Q: What does r²SCAN give for MgBe<sub>3</sub>Te<sub>4</sub> (Pm, monoclinic) (temperature: 300, carriers: holes, doping: 19)?
A: The mobility of holes at 300 K by AMSET along the second-best axis is 182 cm²/(V s), the share of polar phonons in the pure crystal's scattering of holes at 300 K is 94 %, the rate at which polar phonons scatter holes in the pure crystal at 300 K is 19.0 per ps, the mobility with 10¹⁹ holes per cm³ at 300 K by AMSET is 87 cm²/(V s), the conductivity with 10¹⁹ holes per cm³ at 300 K by AMSET is 139 S/cm and the peak power factor with holes at 300 K by AMSET along the best axis is 16.1 μW/(cm K²).